{"compound": "monoclinic HfO2", "space_group": "P2_1/c", "system": "substitutional Ti on the Hf site adjacent to substitutional Ca on the Hf site (Ti_{Hf}–Ca_{Hf}), charge -1, spin 1/2, about C1 symmetry", "method": "DD-PBE0 on HSE06 geometries", "remark": "this charge is never the stable one", "integrated spin density summed over all Ca sites [electrons]": 0.01, "integrated spin density summed over all Hf sites [electrons]": -0.02, "integrated spin density summed over all O sites [electrons]": 1.04, "integrated spin density summed over all Ti sites [electrons]": -0.02}
{"compound": "cubic Y2O3", "system": "substitutional F on the O site adjacent to substitutional Ca on the Y site (F_{O}–Ca_{Y}), charge +1, spin 1/2, on the Y site with 6 O at a mean 2.28 Å, about C1 symmetry", "method": "PBEsol on HSE06 geometries", "integrated spin density summed over all Ca sites [electrons]": 0.00, "integrated spin density summed over all F sites [electrons]": 0.00, "integrated spin density summed over all O sites [electrons]": 1.02, "integrated spin density summed over all Y sites [electrons]": -0.02}
{"compound": "hexagonal GaN", "system": "substitutional In on the Ga site adjacent to substitutional Ca on the Ga site (In_{Ga}–Ca_{Ga}), charge 0, spin 1/2, about C1 symmetry", "method": "PBEsol on HSE06 geometries", "integrated spin density summed over all Ca sites [electrons]": 0.03, "integrated spin density summed over all Ga sites [electrons]": 0.00, "integrated spin density summed over all In sites [electrons]": 0.00, "integrated spin density summed over all N sites [electrons]": 0.97}